DFT results

Task: estimate the r2SCAN ΔSCF on r2SCAN+rVV10 geometries result for an Al atom (in C2H6Al; bonded to 2 C, and to 2 O of the surface) of reacted AlMe3 (split into C2H6Al (on O and Zn) and CH3 (on In)) on clean amorphous InGaZnO$_4$ (adsorbate coverage of 0.86 per nm²) (remark: not checked against measurements; one small patch, and a learned potential made the glass; other products may be lower).
Answer: XPS chemical shift of Al 2p3/2 with respect to Al bound to 3 C in gaseous trimethylaluminium 0.02 eV, initial-state part of the Al 2p3/2 shift (relative to Al bonded to 3 C in gaseous AlMe3) 1.39 eV and final-state (screening) part of the Al 2p3/2 shift (relative to Al bonded to 3 C in gaseous AlMe3) -1.37 eV

Task: estimate the DFT (r2SCAN) result for rhodium diffusion via vacancies in Al2 Cu1 (space group #140) (substituting for Al, as a complex with a vacant Al site).
Answer: Bader charge on Rh at the saddle point -1.84 e, transition-state rhodium magnetic moment 0.0 Bohr magnetons, transition-state relaxation volume -11.2 Å³, minimum Rh-Al distance at the transition state 2.39 Å and minimum Rh-Cu distance at the transition state 2.51 Å

Q: What does DFT (PBEsol) give for the band of the Mo-Cl stretch of Cl bonded to Mo (mixed with the skeletal bend at Mo bonded to C, Cl and two O; one mode per cell) at the reacting site after the step C-H* + MoO2Cl2 → C-MoO2Cl* + HCl on diamond (111) face with all top-layer carbon atoms singly terminated by hydrogen (in-plane cell area of 0.9 nm²) (remark: not checked against measurements; the product may have lower forms; rough, from few k-points)?
A: The in-plane infrared intensity I$_x$ + I$_y$ per cell is 72 km/mol.

Q: What does DFT (PBEsol) give for randomly distributed Pt vacancies in Pt2 Si1 (space group #139) (9% of Pt sites, equivalent to 6.1 per 100 total lattice sites) (remark: even the perfect host changes shape in PBEsol, so it may not keep this structure)?
A: The shortest Si–Si distance is 3.57 Å, the smallest separation between any silicon atom and its nearest platinum neighbour is 2.33 Å and the shortest Pt–Pt distance is 2.74 Å.